* KIrSe2 (space group P-3m1): GAM V/N 24.3 Å^3/atom
* Nb-Co compound NbCo2 (space group P6_3/mmc, #194), +0.8% biaxial strain in the (0001) plane: r2SCAN total magnetic moment per atom 1.02 μ_B/atom
* Ba6MoWO12 (barium molybdenum tungsten oxide) (space group R-3, #148), -2% biaxial strain in the (10-10) plane: r2SCAN V/N 18.1 Å^3/atom
* Sn9Si7 (tin silicide) (space group P3m1, #156): TASK density of states within about 0.4 eV of the Fermi energy 0.113 states/eV per atom